Compound; Space group; System; Theory; Remark; Result
Er4UC4; I4/m; -; DFT-r2SCAN; -; B_0 112 GPa
Cu2HgSnTeS3; Cm; -; DFT-HSE06; -; magnetization M 0.00 μ_B/atom
Tm4NiHg; F-43m; gap: HSE06, wavelength: 365, period: 40, width: 12, height: 150; r²SCAN, with independent particles; -; "film n at 365 nm 1.60; 365 nm k value of the film 2.60"
AgAl3As2Te2; P-4m2; -; HSE06 with spin-orbit coupling where it matters, at 300 K; -; valence-band DOS effective mass m_d* from HSE06 1.07 mₑ
MgCoNi; Imma; -; revTPSS; -; atomic volume 12.9 Å^3/atom
MgHgTe2; R3m; -; AMSET (on r²SCAN's bands); -; "μ_n (photodiode) 865.3 cm²/(V s); photodiode hole mobility μ_h 73.1 cm²/(V s)"
Rb2In2As2O; C2/m; element: In; PBEsol, harmonic; -; PBEsol rms displacement of In along one axis at 298 K 0.109 Å
Sc2SnTe4; C2/m; temperature: 300, mass of: Sn, mass: 72.6; Boltzmann equation in r²SCAN+rVV10, with Sn's mass set to 72.6; without scattering by electrons; "average lattice thermal conductivity at 300 K (BTE, r2SCAN) with the atomic mass of one element changed 1.62 W m-1 K-1; largest principal value of the r2SCAN BTE lattice thermal conductivity tensor at 300 K with the mass of one element artificially altered 2.08 W m-1 K-1; lowest directional κ_L at 300 K (r2SCAN, phonon BTE, mass of one element altered) 1.27 W m-1 K-1; lattice thermal conductivity anisotropy κ_max/κ_min at 300 K with one element's mass changed (BTE, r2SCAN) 1.64; mean phonon thermal conductivity of the isotopically pure crystal at 300 K from the Boltzmann transport equation in r2SCAN, with the mass of one element altered 1.63 W m-1 K-1; κ_ph,a (300 K, r2SCAN BTE, modified mass for one atomic species) 1.27 W m-1 K-1"
InSiS3; P-31m; -; r²SCAN+rVV10; -; "minimum optical vibrational frequency 58 cm⁻¹; highest Γ-point phonon frequency including LO–TO splitting 589 cm⁻¹"
Ba2Cd6Sn3; P-62m; -; DFT-r2SCAN; -; "density 6.84 g/cm3; formation energy with respect to competing phases 15 meV atom⁻¹; cohesive energy (E_coh) 2.25 eV/atom; total density of states (TDOS) at E_F 0.27 per eV per atom"
Sc3AlN2; Cmcm; -; DFT-r2SCAN; -; "density 3.71 g/cm3; formation energy with respect to competing phases 53 meV atom⁻¹; cohesive energy (E_coh) 5.79 eV/atom; total density of states (TDOS) at E_F 0.31 per eV per atom"
Zr2Co2Zn; Immm; -; DFT-r2SCAN; -; atomic volume 15.8 Å^3/atom